Simulation summary

Compound & Space group & Functional & O K-edge XLD [Mb] & BSE depth of the lowest-energy O K-edge XAS peak below the CBM [eV] \\
\hline
NbSbO$_{5}$ & C2/c, #15 & BSE on r²SCAN & 2.19 & -0.2 \\
BaSrTi2O6 & I4mm & BSE on r²SCAN & 1.25 & 0.2 \\
Rb$_{2}$WO$_{4}$ & C2/m, #12 & BSE on r²SCAN & 3.05 & 3.6 \\
TbRhO3 & Pnma & BSE on r²SCAN & 2.21 & 0.5 \\
alpha-Zn$_{3}$V$_{2}$O$_{8}$ & - & BSE on r²SCAN & 2.31 & 2.3 \\
LiCuO & I4/mmm, #139 & BSE on r²SCAN & 1.37 & 0.3 \\
tetragonal PbTiO$_{3}$ & - & BSE on r²SCAN & 0.66 & 0.2 \\
CaCu2O2 & I41/amd & BSE on r²SCAN & 1.73 & -0.5 \\
ordered Mg$_{0.125}$Zn$_{0.875}$O & P3m1, #156 & BSE on r²SCAN & 0.77 & -2.4 \\
zircon-type HfSiO$_{4}$ & - & BSE on r²SCAN & 0.89 & 0.2 \\
benitoite-type BaSi$_{4}$O$_{9}$ & - & BSE on r²SCAN & 0.978 & -0.1 \\
Ba2YBiO6 & Fm-3m & BSE on r²SCAN & 0.00 & 1.5 \\